First-principles data

Task: estimate the LAK on r2SCAN geometries result for a Ga atom (bonded to 4 O at 1.81 to 1.85 Å) in reduced-density amorphous InGaZnO4 (ρ = 5.24 g cm⁻³) (quenched structure 6, no defects) (remark: such values missed their lab check; a learned potential made the glass).
Answer: quadrupole coupling C_Q of ⁷¹Ga 10.7 MHz